AsFCl2 (space group Cm)
functional: HSE06+D3(BJ)
remark: doubtful: it relaxed to a cell whose proportions differ from the given one's by over 8%; without LO-TO splitting
highest zone-center phonon: 603 cm-1

CaF2 (space group Fm-3m)
functional: r2SCAN meta-GGA
lattice constant a: 5.439 Å
density: 3.223 g/cm³
mean distance to the nearest neighbour: 2.355 Å
shortest distance from Ca to another atom: 2.355 Å
observed: a = 5.46 Å (fluorite, 298 K), density = 3.18 g/cm³ (CaF2 type)